DFT results

transition-state theory on r²SCAN+rVV10 predicts that (ethylcyclopentadienyl)(pyrrolyl)ruthenium adsorbed on a full inhibitor layer of bis(dimethylamino)dimethylsilane (bound by SiMe2(NMe2)2 + H* → SiC4H12N* + C2H7N; 2.1 per nm²), less one molecule per cell, on non-crystalline SiO2 with 4.1 surface OH groups per square nanometer (1.45 nm² cell, gas at 10 Pa) (remark: not checked against measurements; one patch of a glass that a learned potential made; the reference layer relaxed to a lower form; the slab has a lower form; with estimated vibrations) has a log10 of the equilibrium fractional coverage by the intact molecule at 250 °C, ignoring reactions of -5.0.